Task: estimate the HSE06 on r²SCAN geometries result for a Zn atom (bonded to 4 O; 3.07 Å from the defect) at interstitial H (charge -1; as H on metal; nearest metals Zn at 1.6 Å, Zn at 1.7 Å, Zn at 2.4 Å, Zn at 2.4 Å and Zn at 3.0 Å) in non-crystalline Ga-Zn oxide of metal composition Ga:Zn = 1:5 (remark: such values missed their lab check; a learned potential made the glass; usually not the lowest form at this charge).
Answer: ⁶⁷Zn quadrupolar coupling constant C_Q -20.4 MHz